First-principles data

1. Mo$_{2}$RhNi [I4/mmm]: HSE06 theoretical band gap 0.00 eV